Relaxed structures from a DFT study of randomly placed Ta atoms on Sc sites in Al3Sc (Pm-3m); 5.8 per 100 lattice sites, or 23% of the Sc sites

They can include metastable forms, forms that only their symmetry keeps from distorting, and reference structures, such as a clean host or a free molecule. Many lattices were held, and may come from another functional. Learned potentials proposed many of the starting structures, and made any amorphous part.

A periodic cell (156 Al, 40 Sc and 12 Ta atoms), relaxed in PBEsol with the lattice free:
208
Lattice="-0.0025 8.0951 -12.1454 0.0052 12.1427 8.0969 16.1659 0.0033 0.0056" pbc="T T T"
Al 2.036 8.098 -10.127
Al 6.044 8.107 -10.134
Al 10.096 8.102 -10.115
Al 14.142 8.099 -10.118
Al 0.009 10.129 -10.119
Al 4.049 10.105 -10.139
Al 8.068 10.131 -10.138
Al 12.119 10.124 -10.117
Al 2.028 6.074 -8.092
Al 6.059 6.073 -8.057
Al 10.091 6.072 -8.063
Al 14.142 6.066 -8.086
Sc 0.014 8.098 -8.093
Sc 4.052 8.103 -8.064
Sc 8.063 8.096 -8.092
Sc 12.114 8.099 -8.082
Al 2.018 10.141 -8.093
Al 6.058 10.119 -8.095
Al 10.088 10.123 -8.094
Al 14.158 10.135 -8.094
Ta 0.007 12.143 -8.124
Sc 4.059 12.132 -8.129
Sc 8.055 12.149 -8.095
Sc 12.113 12.145 -8.098
Al 2.03 4.044 -6.066
Al 0.005 6.073 -6.067
Al 12.1 6.073 -6.058
Al 2.026 8.11 -6.061
Al 14.152 8.109 -6.057
Al 0.017 10.145 -6.086
Al 8.07 10.112 -6.054
Al 12.123 10.125 -6.066
Al 6.034 12.144 -6.052
Al 10.097 12.139 -6.071
Al 14.163 12.146 -6.083
Al 2.036 12.16 -6.089
Al 0.034 14.144 -6.107
Al 4.024 14.148 -6.084
Al 8.061 14.173 -6.071
Al 12.137 14.166 -6.071
Al 2.047 16.169 -6.105
Al 6.036 16.188 -6.093
Al 10.1 16.203 -6.075
Al 14.158 16.192 -6.075
Al 10.085 4.038 -6.045
Al 6.053 4.063 -6.015
Al 4.064 6.054 -6.041
Al 8.065 6.076 -6.006
Al 6.079 8.082 -6.034
Al 10.079 8.094 -6.045
Al 4.039 10.148 -6.05
Sc 0.001 4.025 -4.055
Ta 3.993 4.035 -4.063
Ta 8.095 4.005 -4.055
Al 2.05 14.134 -4.073
Al 6.037 14.148 -4.059
Sc 0.023 16.168 -4.06
Sc 4.034 16.184 -4.054
Sc 8.064 16.196 -4.054
Al 2.041 18.227 -4.058
Al 6.04 18.236 -4.057
Al 10.1 18.212 -4.05
Al 14.155 18.208 -4.05
Sc 12.111 4.041 -4.049
Al 6.095 6.035 -4.017
Al 2.038 6.059 -4.037
Al 10.042 6.08 -4.028
Al 14.146 6.077 -4.038
Sc 0.022 8.118 -4.031
Sc 4.042 8.097 -4.038
Ta 8.091 8.15 -4.042
Sc 12.125 8.108 -4.026
Al 6.058 10.119 -4.027
Al 10.094 10.115 -4.039
Al 14.155 10.131 -4.026
Al 2.047 10.15 -4.034
Sc 0.012 12.146 -4.041
Ta 4.051 12.138 -4.04
Sc 8.078 12.144 -4.04
Sc 12.132 12.142 -4.038
Al 10.101 14.172 -4.036
Al 14.155 14.164 -4.031
Sc 12.135 16.181 -4.042
Al 8.056 6.044 -2.053
Al 0.015 2.016 -2.028
Al 4.064 2.043 -2.017
Al 12.105 2.024 -2.032
Al 8.056 2.069 -2.011
Al 2.046 4.047 -2.039
Al 14.146 4.046 -2.027
Al 6.08 4.061 -2.042
Al 10.049 4.06 -2.024
Al 0.016 6.076 -2.024
Al 4.09 6.051 -2.038
Al 12.088 6.073 -2.023
Al 2.048 8.104 -2.005
Al 6.079 8.061 -2.037
Al 10.074 8.079 -2.033
Al 14.153 8.122 -2.008
Al 0.026 10.141 -1.996
Al 4.052 10.116 -2.02
Al 8.066 10.104 -2.031
Al 12.128 10.137 -2.001
Al 2.046 12.128 -2.021
Al 6.04 12.123 -2.033
Al 10.099 12.145 -2.012
Al 14.157 12.149 -1.964
Al 0.011 14.146 -2.007
Al 4.04 14.15 -2.039
Al 8.078 14.171 -2.02
Al 12.13 14.154 -1.999
Al 2.028 16.185 -2.028
Al 6.06 16.196 -2.016
Al 10.099 16.183 -2.013
Al 14.152 16.168 -2.012
Al 0.01 18.206 -2.027
Al 4.043 18.234 -2.029
Al 8.074 18.214 -2.02
Al 12.126 18.213 -2.011
Ta 4.041 0.011 0.008
Sc 12.117 0.014 -0.001
Al 2.047 2.014 -0.005
Al 6.054 2.042 -0.023
Al 10.086 2.044 -0.009
Al 14.149 2.032 0.003
Sc 0.025 4.05 -0.009
Ta 8.09 4.044 0.039
Sc 4.042 4.066 0.012
Sc 12.12 4.051 -0.008
Al 2.046 6.086 -0.002
Al 6.076 6.062 -0.043
Al 10.075 6.056 -0.024
Al 14.149 6.078 0.009
Sc 0.009 8.101 0.008
Ta 4.052 8.064 -0.035
Sc 8.085 8.106 -0.002
Sc 12.115 8.099 0.001
Al 2.054 10.104 -0.005
Al 6.043 10.094 -0.018
Al 10.104 10.134 0.013
Al 14.149 10.191 0.02
Ta 0.079 12.14 0.005
Sc 4.054 12.148 0.012
Sc 8.068 12.136 0.01
Ta 12.061 12.144 -0.023
Al 14.15 14.098 0.021
Al 2.027 14.158 -0.006
Al 6.064 14.168 0.018
Al 10.101 14.155 0.024
Sc 0.008 16.176 0.005
Sc 4.05 16.194 -0.001
Sc 8.079 16.188 0.024
Sc 12.116 16.18 0.031
Al 2.02 4.062 2.035
Al 6.073 4.059 1.999
Al 10.086 4.05 2.012
Al 14.165 4.052 2.034
Al 0.023 6.065 2.036
Al 4.051 6.11 2.018
Al 8.067 6.068 2.004
Al 12.122 6.075 2.019
Al 2.071 8.093 2.016
Al 6.033 8.086 2.004
Al 10.106 8.117 2.024
Al 14.144 8.137 2.018
Al 0.008 10.15 1.999
Al 4.047 10.069 2.009
Al 8.08 10.128 2.032
Al 12.132 10.185 2.029
Al 2.035 12.124 2.013
Al 6.061 12.14 2.027
Al 14.126 12.144 1.994
Al 12.127 14.108 2.04
Al 16.156 14.13 2.014
Al 4.049 14.185 2.038
Al 8.09 14.167 2.049
Al 14.142 16.149 2.032
Al 10.129 12.149 2.05
Al 2.039 6.07 4.049
Al 6.043 6.085 4.04
Al 10.098 6.077 4.035
Al 14.166 6.064 4.045
Sc 0.007 8.122 4.029
Ta 4.054 8.096 4.048
Sc 8.075 8.103 4.04
Sc 12.136 8.103 4.035
Al 2.058 10.103 4.038
Al 6.041 10.11 4.043
Al 10.111 10.143 4.045
Al 14.136 10.159 4.025
Sc 0.04 12.134 4.048
Sc 4.05 12.151 4.037
Al 14.134 14.131 4.028
Sc 8.051 12.152 4.063
Ta 12.107 12.157 4.103
Al 2.045 14.17 4.052
Al 6.042 14.213 4.077
Al 10.097 14.16 4.056
Al 0.021 10.117 6.069
Al 4.043 10.124 6.066
Al 8.069 10.123 6.07
Al 12.131 10.13 6.065
Al 2.059 12.145 6.089
Al 14.144 12.141 6.061
Al 6.035 12.176 6.09
Al 10.1 12.158 6.065
Sc 0.013 12.143 8.087
Sc 8.081 12.149 8.08

A periodic cell (156 Al, 40 Sc and 12 Ta atoms), relaxed in PBEsol with the lattice free:
208
Lattice="-12.1385 -8.0946 -4.036 -8.0971 4.0329 12.1511 -4.0322 12.1361 -8.1023" pbc="T T T"
Al -14.14 4.055 -10.136
Al -12.139 6.052 -10.138
Al -10.104 8.077 -10.114
Al -14.154 2.014 -8.094
Sc -16.165 4.04 -8.095
Sc -12.141 4.057 -8.08
Al -14.16 6.074 -8.102
Al -10.098 6.052 -8.088
Sc -12.132 8.074 -8.103
Sc -8.075 8.056 -8.088
Al -6.061 10.097 -8.109
Al -10.103 0.018 -6.07
Al -12.123 2.019 -6.072
Al -8.058 2.099 -6.064
Al -18.195 4.033 -6.065
Al -14.157 4.046 -6.066
Al -10.074 4.046 -6.061
Al -8.062 5.989 -6.061
Al -16.167 6.08 -6.081
Al -12.123 6.077 -6.053
Al -6.057 8.011 -6.075
Al -14.168 8.109 -6.074
Al -10.112 8.062 -6.058
Al -8.093 10.093 -6.071
Al -4.028 10.1 -6.078
Al -6.055 12.147 -6.078
Al -12.142 -2.037 -6.04
Al -14.169 -0.028 -6.045
Al -16.179 1.992 -6.049
Ta -12.134 -4.058 -4.075
Al -6.069 2.095 -4.064
Al -6.054 5.985 -4.062
Al -14.14 6.082 -4.058
Al -10.11 6.058 -4.055
Ta -12.13 8.079 -4.068
Sc -4.042 8.062 -4.062
Al -14.136 -2.034 -4.025
Al -10.133 -2.044 -4.021
Ta -16.174 -0.032 -4.035
Sc -12.118 0.008 -4.043
Sc -8.096 0.003 -4.041
Al -18.181 1.99 -4.041
Al -14.175 1.994 -4.034
Al -10.099 2.029 -4.042
Sc -12.139 4.023 -4.048
Ta -8.134 4.042 -3.982
Ta -3.993 4.046 -3.978
Sc -16.172 4.055 -4.04
Al -2.031 6.049 -4.03
Al -18.197 6.064 -4.04
Sc -16.179 8.088 -4.036
Sc -8.065 8.062 -4.047
Al -10.127 10.083 -4.048
Al -6.055 10.098 -4.042
Sc -8.082 12.124 -4.046
Al -10.134 8.088 -2.052
Al -12.132 -6.042 -2.034
Al -10.163 -4.051 -2.027
Al -14.109 -4.037 -2.023
Al -12.135 -2.051 -2
Al -16.142 -2.019 -2.025
Al -8.13 -2.029 -2.011
Al -18.182 -0.018 -2.034
Al -14.136 -0.029 -2.019
Al -10.13 -0.025 -2
Al -6.073 0.023 -2.023
Al -16.169 1.988 -2.031
Al -12.139 2.006 -2.011
Al -8.091 2.025 -2.023
Al -4.046 2.036 -2.03
Al -18.193 4.033 -2.01
Al -14.158 4.027 -2.018
Al -10.115 4.041 -2.025
Al -6.064 4.043 -2.047
Al -2.011 4.056 -2.005
Al -20.228 6.07 -2.004
Al -16.178 6.067 -2.011
Al -12.126 6.076 -2.046
Al -8.086 6.052 -2.031
Al -4.033 6.058 -2.013
Al -18.209 8.088 -2.005
Al -14.129 8.109 -2.047
Al -6.044 8.062 -2.015
Al -16.157 10.119 -2.036
Al -12.138 10.112 -2.035
Al -8.093 10.1 -2.029
Al -10.126 12.123 -2.008
Al -14.15 -6.065 -0.001
Ta -12.139 -4.092 0.006
Sc -16.166 -4.038 0.005
Al -14.086 -2.022 0.001
Al -10.178 -2.041 0.014
Al -6.076 -2.036 0.018
Sc -16.157 -0.02 0.016
Ta -12.122 0.028 -0.013
Sc -8.109 -0.016 0.012
Sc -4.044 0.004 -0.001
Al -18.193 2.008 0.005
Al -14.138 2.001 0.01
Al -10.128 2.008 0.011
Al -6.072 2.019 -0.013
Al -2.004 2.036 0.003
Sc -20.233 4.017 0.009
Sc -16.166 4.039 0.015
Sc -12.14 4.044 0.005
Sc -8.097 4.04 0.001
Sc -4.038 4.044 0.008
Al -22.238 6.061 0.007
Al -18.214 6.082 0.02
Al -14.153 6.064 0.015
Al -10.118 6.061 -0.01
Al -6.053 6.074 -0.011
Ta -20.232 8.085 0
Sc -16.149 8.103 -0.008
Sc -12.137 8.084 0
Sc -8.107 8.079 -0.016
Al -18.212 10.083 0.01
Al -14.126 10.125 -0.004
Al -10.131 10.119 -0.011
Ta -12.124 12.127 0.022
Sc -8.075 12.126 -0.003
Al -10.115 14.144 0.003
Al -14.134 -4.028 2.011
Al -8.129 -2.053 2.039
Al -16.139 -2.028 2.033
Al -12.129 -2.008 2.014
Al -18.197 -0.008 2.04
Al -14.097 -0.013 2.039
Al -10.172 -0.022 2.039
Al -6.075 -0.023 2.027
Al -20.243 2.007 2.043
Al -16.152 2.011 2.041
Al -12.138 1.983 2.043
Al -8.119 2.017 2.029
Al -4.026 2.023 2.029
Al -22.251 4.014 2.042
Al -14.153 4.039 2.04
Al -10.125 4.022 2.035
Al -18.202 4.057 2.04
Al -6.068 4.053 2.028
Al -20.217 6.072 2.021
Al -16.189 6.084 2.04
Al -12.143 6.068 2.036
Al -8.085 6.063 2.02
Al -18.212 8.073 2.019
Al -10.115 8.095 2.022
Al -16.176 10.086 2.037
Al -12.135 10.105 2.025
Al -8.084 10.1 2.015
Al -14.138 12.103 2.023
Al -10.121 12.127 2.014
Al -12.127 14.13 2.014
Al -14.151 8.088 2.058
Al -14.137 -2.012 4.044
Al -10.129 -2.024 4.039
Sc -8.104 -0.007 4.038
Al -18.195 6.08 4.049
Al -6.059 6.065 4.037
Ta -16.222 8.096 4.007
Ta -12.092 8.083 3.988
Sc -8.088 8.087 4.044
Al -10.125 10.086 4.047
Sc -12.137 16.156 4.042
Sc -16.172 -4.044 4.05
Al -18.203 -2.033 4.082
Sc -20.232 -0.014 4.073
Sc -16.177 -0.016 4.066
Ta -12.149 -0.001 4.105
Al -18.2 2.013 4.072
Al -14.144 2.007 4.06
Al -10.142 2 4.067
Al -6.073 2.017 4.067
Sc -20.234 4.029 4.069
Sc -8.109 4.035 4.057
Sc -16.167 4.052 4.066
Sc -12.147 4.057 4.074
Al -14.159 6.136 4.085
Al -10.129 6.076 4.061
Al -14.151 10.027 4.077
Sc -12.136 12.109 4.066
Al -18.201 -4.057 6.099
Al -20.229 -2.024 6.109
Al -16.193 -2.048 6.102
Al -18.214 -0.02 6.108
Al -14.154 -0.014 6.08
Al -10.109 -0.014 6.081
Al -16.181 2.019 6.089
Al -12.132 2.004 6.08
Al -8.104 1.996 6.1
Al -4.051 2.019 6.072
Al -10.125 4.043 6.086
Al -6.07 4.028 6.076
Al -14.164 4.103 6.09
Al -12.17 6.148 6.085
Al -8.113 6.064 6.076
Al -14.158 8.077 6.086
Al -10.161 8.081 6.078
Al -12.162 10.016 6.078
Al -18.217 -2.034 8.115
Sc -16.184 -0.009 8.12
Sc -12.145 -0.03 8.113
Al -14.166 2.018 8.105
Al -10.105 1.992 8.099
Sc -12.144 4.045 8.095
Sc -8.104 4.055 8.109
Al -10.132 6.074 8.111
Al -12.135 2.003 10.132
Al -10.123 4.03 10.125

A periodic cell (156 Al, 40 Sc and 12 Ta atoms), relaxed in PBEsol with the lattice free:
208
Lattice="-4.0447 12.1585 0.0005 0.0009 -0.0004 -16.1884 -16.1867 -4.0553 0.0008" pbc="T T T"
Sc -4.047 0.004 -16.178
Ta -12.135 0.054 -16.177
Al -14.156 2.012 -16.178
Al -10.123 2.028 -16.183
Sc -12.156 4.053 -16.183
Sc -4.035 4.057 -16.186
Al -10.101 6.059 -16.164
Al -6.1 6.055 -16.166
Sc -4.045 8.099 -16.185
Ta -16.163 3.976 -16.144
Ta -16.189 8.126 -16.121
Al -16.149 -2.006 -14.159
Al -12.144 -1.98 -14.184
Al -8.121 -2.025 -14.176
Al -10.15 0.013 -14.176
Al -6.084 0.01 -14.172
Al -2.008 0.004 -14.171
Al -16.163 1.993 -14.158
Al -12.136 2.003 -14.164
Al -4.054 2.034 -14.17
Al -8.109 2.055 -14.179
Al -18.185 4.036 -14.184
Al -14.167 4.022 -14.175
Al -10.074 4.052 -14.171
Al -6.126 4.057 -14.172
Al -2.003 4.05 -14.164
Al -16.183 6.068 -14.206
Al -12.119 6.076 -14.172
Al -4.074 6.073 -14.169
Al -18.186 8.127 -14.173
Al -14.181 8.12 -14.179
Al -10.091 8.082 -14.152
Al -6.095 8.087 -14.151
Al -8.089 10.124 -14.155
Al -4.026 10.129 -14.175
Al -14.134 0.001 -14.136
Al -8.099 6.051 -14.136
Al -14.152 -1.968 -12.162
Al -10.133 -2.012 -12.162
Sc -8.103 0 -12.158
Al -18.198 2.004 -12.153
Al -14.162 1.97 -12.159
Al -10.119 2.035 -12.161
Al -6.087 2.041 -12.157
Sc -16.176 4.041 -12.154
Sc -12.145 4.053 -12.167
Sc -4.052 4.059 -12.152
Al -18.199 6.073 -12.164
Al -14.159 6.071 -12.165
Al -10.063 6.081 -12.157
Al -6.131 6.076 -12.157
Sc -20.21 8.104 -12.159
Sc -16.185 8.104 -12.154
Sc -12.153 8.103 -12.165
Sc -4.033 8.09 -12.161
Ta -16.218 -0.006 -12.146
Ta -12.098 0.018 -12.14
Sc -4.049 0.014 -12.148
Al -2.005 2.039 -12.146
Ta -8.104 4.008 -12.125
Ta -8.091 8.157 -12.132
Al -10.116 10.125 -12.145
Al -6.067 10.123 -12.146
Al -14.161 -0.004 -10.166
Al -8.099 6.084 -10.168
Al -16.172 -2.013 -10.136
Al -12.146 -2.008 -10.143
Al -8.1 -2.027 -10.125
Al -10.128 0.008 -10.136
Al -6.077 -0.003 -10.123
Al -2.013 0.004 -10.125
Al -16.177 1.996 -10.135
Al -12.141 2.017 -10.147
Al -8.106 2.026 -10.132
Al -4.039 2.032 -10.124
Al -18.204 4.036 -10.126
Al -14.16 4.031 -10.133
Al -2.007 4.046 -10.13
Al -10.111 4.056 -10.148
Al -6.087 4.061 -10.14
Al -16.18 6.073 -10.127
Al -12.118 6.08 -10.136
Al -4.058 6.08 -10.129
Al -18.199 8.122 -10.128
Al -14.166 8.111 -10.127
Al -10.105 8.101 -10.14
Al -6.083 8.103 -10.14
Al -8.091 10.13 -10.13
Al -4.046 10.131 -10.126
Sc -16.171 -4.05 -8.087
Al -14.16 -2.024 -8.101
Al -10.118 -2.022 -8.086
Sc -16.173 -0.006 -8.072
Sc -12.141 0.002 -8.097
Sc -8.103 0.001 -8.094
Sc -4.045 0 -8.105
Al -14.158 2.02 -8.102
Al -10.12 2.026 -8.105
Al -6.071 2.022 -8.088
Al -2.017 2.028 -8.088
Sc -16.177 4.037 -8.097
Sc -12.143 4.045 -8.106
Sc -8.099 4.049 -8.1
Sc -4.048 4.051 -8.101
Al -18.203 6.073 -8.081
Al -14.162 6.074 -8.078
Al -10.121 6.08 -8.116
Al -6.072 6.08 -8.114
Al -2.02 6.068 -8.09
Sc -16.187 8.113 -8.096
Sc -12.147 8.108 -8.089
Sc -8.094 8.111 -8.087
Sc -4.044 8.103 -8.094
Al -10.122 10.136 -8.087
Al -6.061 10.137 -8.092
Al -16.17 -2.034 -6.053
Al -8.109 -2.024 -6.056
Al -10.134 -0.002 -6.051
Al -16.176 2.019 -6.055
Al -12.146 2.027 -6.058
Al -8.091 2.02 -6.064
Al -18.19 4.046 -6.051
Al -6.072 4.04 -6.064
Al -2.016 4.044 -6.057
Al -14.171 4.05 -6.051
Al -10.127 4.052 -6.065
Al -12.168 6.079 -6.055
Al -8.101 6.076 -6.065
Al -4.037 6.079 -6.064
Al -18.188 8.098 -6.058
Al -14.179 8.101 -6.054
Al -10.127 8.115 -6.057
Al -6.066 8.117 -6.06
Al -4.027 10.13 -6.058
Al -12.136 -2.016 -6.037
Al -14.144 0.004 -6.049
Al -6.063 -0.001 -6.044
Al -2.026 0.002 -6.045
Al -4.043 2.013 -6.048
Al -16.181 6.066 -6.035
Al -8.094 10.152 -6.045
Ta -12.144 0.047 -4.057
Ta -16.176 4 -4.076
Ta -16.186 8.105 -4.107
Al -14.097 -2.027 -4.016
Al -10.185 -2.021 -4.014
Sc -16.168 -0.014 -4.028
Sc -8.122 -0.006 -4.025
Ta -4.049 0 -4.03
Al -18.189 2.029 -4.033
Al -14.158 2.028 -4.031
Al -10.138 2.02 -4.031
Al -6.059 2.006 -4.039
Al -2.021 2.007 -4.038
Sc -8.103 4.04 -4.035
Sc -12.156 4.06 -4.02
Sc -4.037 4.061 -4.032
Al -18.136 6.066 -4.012
Al -14.228 6.072 -4.014
Al -10.138 6.08 -4.03
Al -6.066 6.081 -4.034
Sc -20.181 8.1 -4.025
Sc -12.173 8.108 -4.021
Sc -8.098 8.101 -4.032
Sc -4.032 8.115 -4.027
Al -10.119 10.146 -4.039
Al -6.067 10.152 -4.039
Al -16.124 -2.032 -2.02
Al -12.139 -2.029 -2.017
Al -8.163 -2.033 -2.014
Al -14.104 -0.007 -2.019
Al -10.178 -0.014 -2.013
Al -6.071 0.002 -2.029
Al -2.014 0.001 -2.032
Al -16.163 2.049 -2.023
Al -12.153 2.006 -2.015
Al -8.111 2.02 -2.012
Al -4.047 2.014 -2.031
Al -10.126 4.043 -2.007
Al -6.078 4.04 -2.01
Al -18.134 4.063 -2.013
Al -14.225 4.063 -2.015
Al -2.007 4.056 -2.021
Al -16.182 6.072 -2.006
Al -12.207 6.081 -2.012
Al -8.1 6.062 -2.005
Al -4.025 6.084 -2.016
Al -18.109 8.1 -2.015
Al -14.262 8.102 -2.015
Al -10.138 8.107 -2.016
Al -6.06 8.111 -2.016
Al -3.973 10.131 -2.012
Al -8.093 10.153 -2.033
Al -14.098 -2.006 -0.003
Al -10.181 -2.017 -0.013
Sc -16.163 -0.011 -0.019
Sc -8.111 -0.011 -0.005
Al -18.188 2.024 0
Al -6.088 2.034 -0.002
Al -2.006 2.028 -0.005
Ta -8.108 4.022 -0.044
Al -18.13 6.067 -0.025
Al -14.231 6.072 -0.026
Sc -20.191 8.11 -0.005
Sc -12.158 8.1 0
Sc -8.096 8.118 -0.011
Al -10.132 10.132 0
Al -6.052 10.138 0.001
